TaNiRhGa (space group I-4m2) by r2SCAN → DOS at the Fermi level (SOC included) 0.13 per eV per atom
Co5NiPt2 (space group No. 55) by r2SCAN → DOS at the Fermi level (SOC included) 0.91 per eV per atom, atomization energy per atom with SOC 4.83 eV per atom
AuC2SiV4 (space group No. 187) by r2SCAN → DOS at the Fermi level (SOC included) 0.59 per eV per atom
IrO6Ra2Sc (space group No. 225) by r2SCAN → DOS at the Fermi level (SOC included) 0.29 per eV per atom
InPd8Pt2 (space group No. 12) by r2SCAN → DOS at the Fermi level (SOC included) 1.20 per eV per atom
Bi2GeSc5 (space group No. 62) by r2SCAN → DOS at the Fermi level (SOC included) 0.70 per eV per atom
Ge2IrY5 (space group No. 62) by r2SCAN → DOS at the Fermi level (SOC included) 0.63 per eV per atom
AgNi6W (space group No. 123) by r2SCAN → DOS at the Fermi level (SOC included) 0.46 per eV per atom
BaZn4Sn12 (space group Im-3) by r2SCAN → DOS at the Fermi level (SOC included) 0.40 per eV per atom
CHf2S (space group No. 160) by r2SCAN → DOS at the Fermi level (SOC included) 0.07 per eV per atom, atomization energy per atom with SOC 7.12 eV per atom
Ge3Ta5 (space group No. 193) by r2SCAN → DOS at the Fermi level (SOC included) 0.49 per eV per atom
Ni2Pd3Pt (space group C2/m) by r2SCAN → DOS at the Fermi level (SOC included) 0.83 per eV per atom
Ce3S6ThY2 (space group No. 12) by r2SCAN → DOS at the Fermi level (SOC included) 0.70 per eV per atom
CuNiTe (space group No. 216) by r2SCAN → DOS at the Fermi level (SOC included) 0.51 per eV per atom
BaNi2Sn2 (space group No. 12) by r2SCAN → DOS at the Fermi level (SOC included) 0.45 per eV per atom
F11Nb2Sn (space group No. 72) by r2SCAN → DOS at the Fermi level (SOC included) 0.10 per eV per atom